Calculated properties

compound & system & theory & remark & energy of the saddle point relative to the starting site, without zero-point energy [eV] \\
\hline
inward hopping of N at the Sc termination of ScSi(010) & axes c < a < b, the most weakly bound atom of an adsorbed layer of 5.2 N atoms/nm² (3 per cell), with the others left on the surface, from its most stable site up to 2.15 Å deep to that 2.15 to 4.3 Å deep & BEEF-vdW on rescaled rev-vdW-DF2 geometries & not checked against measurements; not the effective barrier, as the route passes a lower minimum that would trap the atom & 0.61 \\